Computed values

Crystal  Space group  System  Method  Remark  Formation energy [eV]
HgMg6Sn  P4/mmm, tetragonal  V_Sn^0, 32-atom supercell, elemental reference states  BLYP  doubtful: it includes the strain energy of another functional's geometry  1.03
InGaAl2O6  R3  neutral Al vacancy (site 2 of 2), 40-atom cell, from the pure elements  GGA-PBE  doubtful: it includes the strain energy of another functional's geometry  11.41
Na2SeO4  Fddd  neutral Na-on-Se antisite, 28-atom cell, from the pure elements  MACE-MPA-0+D3(BJ) (machine-learned potential)  -  8.83
C15 HfZn2  Fd-3m  neutral H interstitial, 24-atom cell, Zn-rich  GGA-PBE  -  -0.12